Calculated properties

1. S on the Mo site at the coincidence interface between tetragonal MoSi2(110) and N-terminated TiN(111), most energetically favourable site, 1 impurity atom per 0.71 nm², cell matching 4:9, misorientation 0.1°, strain on TiN 0.9%/0.6%: DFT (r2SCAN) (remark: an idealized interface, with no sites tried inside the TiN) closest S-Si separation at the solute atom 2.21 Å, closest S-Mo separation at the solute atom 2.53 Å, closest S-N separation at the solute atom 2.60 Å, S solute charge from Bader analysis -1.23 e, site volume of the S solute from Voronoi tessellation 15.2 Å³